* BiSb3Te6 (Cm), neutral Te vacancy (site 6 of 6), 30-atom cell: PBE+D3(BJ) mean outward relaxation of the nearest neighbours around the defect -0.167 Å, maximum host-atom displacement 0.403 Å
* B2 Mg1 Si2 (#58), N<sub>Si</sub> center, 12.5% N: revPBE DOS within ~0.4 eV of E<sub>F</sub> 0.296 states/eV per atom
* Ni1 Si2 Ti1 (#123): PBEsol DOS within ~0.4 eV of E<sub>F</sub> 0.505 states/eV per atom
* Hf1 Mo1 N2 (#174): MACE-MPA-0 (machine-learned potential) shear modulus (VRH average) 60.09 GPa, Young's modulus (Voigt–Reuss–Hill average) 166.9 GPa, stiffness matrix element C11 317.7 GPa, stiffness matrix element C12 252.3 GPa, stiffness matrix element C13 174.2 GPa, stiffness matrix element C33 405.0 GPa
* Cs2 F6 Sn1 (#164), (11-20) face, 6.3 Å film: PBEsol mean nearest-neighbour (NN) spacing 2.169 Å, distance between the top and bottom atomic planes of the slab 5.310 Å, shortest interatomic contact 1.948 Å
* Ge1 Si3 Ti1 V1 (#5), (100) face, 4.2 Å film: MACE-MPA-0 (machine-learned potential) surface energy per unit area 1.44 J m⁻²
* As1 Li3 (#225), V<sub>As</sub><sup>0</sup> center, 64-atom cell: PBE (remark: doubtful) total spin magnetic moment of the cell 0.250 μB, maximum local spin moment 0.003 μB
* ordered Cd<sub>0.25</sub>Hg<sub>0.75</sub>S (#215): PBEsol mixing enthalpy with respect to F-43m HgS and F-43m CdS 3.011 meV per atom
* ordered InSe<sub>0.75</sub>S<sub>0.25</sub> (#12), sheet, 1 layer: HSE06@PBE (remark: doubtful) electron affinity χ 4.15 eV
* 3R-NbS<sub>2</sub> (#160), sheet, 2 layers: rVV10 cleavage energy E<sub>cl</sub> 0.49 J m⁻²
* α-Ga<sub>2</sub>O<sub>3</sub> (#167), (0001) face, 11.2 Å film: rev-vdW-DF2 electron affinity χ 4.32 eV; vs lab value: Ga2O3 (C2/m): electron affinity 4 eV
* B2 LuAu (Pm-3m), (110) surface, 10.0 Å film: PBE electron work function 3.56 eV